DFT results

Crystal, Space group, Method, Remark, Excess enthalpy over a mechanical mixture of P3m1 Au3CdPb and P3m1 Au3CdSn [meV atom⁻¹]
Pb2SnCd3Au9, "R3, no. 146", revPBE, doubtful: the cell and its end members may not have kept one structure, -0.503